According to GGA-PBEsol, the point defect Si_Sb in K4Cu2SbBi in Amm2, #38 (1/4 substitution) has a substitution energy of 1.8 eV.

At the PET-OMat-S (machine-learned potential) level, the point defect Hg_In (site 2 of 2) in In3AlAs2Sb2 in Amm2, #38 (1/12 substitution) shows a substitution energy of 0.8 eV.

At the r2SCAN+SOC level, the point defect Cl_Se (site 4 of 6) in a sheet of palladium zirconium tungsten selenide PdZrWSe6 (1/18 substitution) (remark: doubtful: it includes the strain energy of another functional's geometry) shows a substitution energy of 0.0 eV.

According to PBEsol+D3(BJ), Se substituting for O (6-fold site) in Ca2Ga2O5 in Ima2 (1 in 20) (remark: doubtful: it includes the strain energy of another functional's geometry) has a substitution energy of 5.6 eV.